First-principles data

| Formula | Space group | System | Method | Remark | Result |
|---|---|---|---|---|---|
| Cs2Cu6Au9 | P4/mmm | - | DFT (PBE) | - | density 11.27 g/cm³; energy above competing phases 52 meV/atom; cohesive energy 3.03 eV/atom; states at Fermi level 0.27 per eV per atom |
| alpha-dilithium oxide | - | gap: G0W0, wavelength: 589, thickness: 500 | an independent-particle absorption spectrum (r2SCAN, shifted to G0W0's gap) | - | calculated height of the onset of absorption above the band gap 0.52 eV; spread of the onset of absorption between polarisations 0.00 eV; absorption coefficient at 589 nm 0.00 per μm; limiting solar efficiency of a film 500 nm thick 0.0 %; Abbe number 73.8 |
| Rh7Si6Te8 | P21/c, No. 14 | - | r2SCAN+rVV10 | - | density 7.80 g/cm³; energy above competing phases 67 meV/atom; cohesive energy 4.77 eV/atom; states at Fermi level 0.37 per eV per atom |
| Na-doped SnSe (10^18.64 cm⁻³) grown at 283 °C with an anion share of 1 | - | - | HSE (33% exact exchange) defect energies in mass action | - | log10 of the holes per cm³ 18.64; log10 of the compensating charge per cm³ 12.79; supersaturation -0.00480 eV |
| La3SnS | Pm-3m, No. 221 | (210)-oriented surface | r2SCAN+rVV10 | perhaps lowered by a distortion | surface energy 0.7 J/m2 |
| PaAl4 | P4/mmm, No. 123 | - | r2SCAN meta-GGA | - | volume 20 Å³/atom |
| YUAsTe2 | Cmcm, No. 63 | - | r2SCAN meta-GGA | - | largest atomic moment 2.10 μB; magnetisation 0.00 T; size of the spin polarisation at Fermi level 0.0 %; lead of parallel spins over the best other order -8 meV per magnetic atom |
| 10^18.6 cm⁻³ B-doped silicon grown at a temperature of 1150 °C | - | - | HSE (25% exact exchange in Si, 33% in Ge) defect energies in mass action | an upper limit | log10 of the compensating charge per cm³ 12 |
| LiRhBi | P4/nmm | - | r2SCAN+rVV10 | - | net moment 0.0 μB/atom |
| ZrVP | Pnma, No. 62 | (101)-oriented surface | r2SCAN meta-GGA | - | work function 3.5 eV |
| silver tetrathiotungstate (Ag2WS4) | I-42m, No. 121 | - | r2SCAN meta-GGA | - | calculated band gap 1.5 eV |
| F–Si–Si–H dimers at −2% strain | - | - | VASP (PBE, half hole) | - | Si 2p shift of the left atom 1.14 eV; Si 2p shift of the right atom 0.26 eV |
| CaAuPb | F-43m, No. 216 | - | r2SCAN meta-GGA | - | energy above competing phases 16 meV/atom; states at Fermi level 0.67 per eV per atom |
| H3C–Si–O–Si(NH)–SH dimers at −1% strain | - | - | VASP (PBE, initial state) | - | N 1s shift -0.09 eV; Si 2p shift of the right atom 0.87 eV |
| ZrNi2Si2 | I4/mmm, No. 139 | (103)-oriented surface | RPBE | - | adsorption energy of whole H2 in RPBE -0.16 eV |
| Pt6B2Bi | R-3m | (01-12) surface | learned potential, on a structure that it relaxed and DFT didn't | - | adsorption energy of C by a learned potential, which relaxed the structure 2.80 eV; adsorption energy of CH3 by a learned potential, which relaxed the structure 0.49 eV; adsorption energy of C less that of CH3 by a learned potential, which relaxed the structure 2.31 eV |
| DyPdAuSi2 | I-4m2 | (213) surface | r2SCAN meta-GGA | - | surface energy 1.4 J/m2 |
| GaSb/AlGa2InSb4 (cation first, ε = +0.9% in AlGa2InSb4) | - | - | Our DFT code (LDA) | positive if it keeps its carrier in the second material | valence band offset -0.170 eV; conduction band offset -0.234 eV |
| Zn3Te2Se | P3m1, No. 156 | - | r2SCAN+rVV10 | - | net moment 0.0 μB/atom |
| K4Ti2(PO4)F9 | P21/c, No. 14 | - | r2SCAN meta-GGA | - | energy of formation -3.3 eV/atom |
| CaAs2O6 | P-31m, No. 162 | - | r2SCAN meta-GGA | - | electronic permittivity 3.35; lowest optical vibration at Γ 193 cm⁻¹; highest vibration at Γ, with the longitudinal shift 786 cm⁻¹ |
| Rb2Li3InS4 | P4222, No. 93 | - | r2SCAN meta-GGA | - | density 3.07 g/cm³; energy above competing phases -27 meV/atom; cohesive energy 3.43 eV/atom |
| Hf2CS MAX phase | P63/mmc | - | r2SCAN meta-GGA | - | energy of formation -1.5 eV/atom |
| La2Au | Pnma, No. 62 | - | DFT (PBE) | - | volume 31 Å³/atom |
| MgSnI4 | C2/m, No. 12 | - | r2SCAN meta-GGA | - | electronic permittivity by r2SCAN 5.26 |
| Cs2SiS3 | C2/m, No. 12 | - | r2SCAN+rVV10 | - | net moment 0.0 μB/atom |
| ScOF | Pca21 | - | r2SCAN+rVV10 | - | electron self-trapping energy 0.51 eV; depth of the self-trapped electron's level 1.53 eV; electron hopping barrier 0.07 eV |
| BaCu2MnO6 | R-3 | - | r2SCAN+U | - | density 5.07 g/cm³; energy above competing phases 22 meV/atom |
| LiTaSe3 | C2, No. 5 | - | HSE06 hybrid DFT | - | calculated least direct gap 1.15 eV |
| BaBePH | P3m1, No. 156 | - | r2SCAN+rVV10 | - | net moment 0.0 μB/atom |
| MgCuSn | P4/nmm, No. 129 | - | r2SCAN meta-GGA | - | density 5.92 g/cm³; energy above competing phases 58 meV/atom; cohesive energy 3.09 eV/atom; states at Fermi level 0.27 per eV per atom |
| BAs, doped with 10^17.4 cm⁻³ Si, grown at 850 °C with anion share 0 and 10^−1 bar of hydrogen, annealed at 600 °C | - | - | HSE (25% exact exchange, 33% in cubic BN) defect energies in mass action | - | log10 of the holes per cm³ 17.32; log10 of the compensating charge per cm³ 13.17; supersaturation -0.494 eV |